Simulation summary

Compound & Space group & Theory & Remark & Result \\
\hline
Cs2La2ZnCdTe6 & Amm2 & GGA-PBEsol & doubtful & electron effective mass m* 0.34 m_e \\
Mg$_2$CuInSe$_4$ & Cm & GGA-PBEsol & - & volume 25.1 Å^3/atom \\
Al$_2$GaPO$_7$ & Cm & r²SCAN & - & calculated E$_g$ 5.44 eV \\
BeZnCd$_2$Se$_4$ & P$\bar{4}$2m & PET-OMAD-S+D3(BJ) (machine-learned potential) & - & compression modulus 64 GPa \\